First-principles data

At the DFT-PBEsol level, Al2B3P4Sb (R3m) (remark: without LO-TO splitting) shows a highest optical phonon frequency at Γ of 754 cm⁻¹. According to DFT-PBEsol, tetragonal V3Mo intermetallic (No. 123) has an electrical resistivity at 300 K of 18 uOhm cm. At the DFT (LDA) level, NiAs-type ScTe (+1% [1-100] uniaxial strain) (remark: without LO-TO splitting) shows a highest optical phonon frequency at Γ of 237 cm⁻¹. At the DFT-PBEsol level, TiRhAl4 (Cmmm) (remark: without LO-TO splitting) shows a highest optical phonon frequency at Γ of 410 cm⁻¹.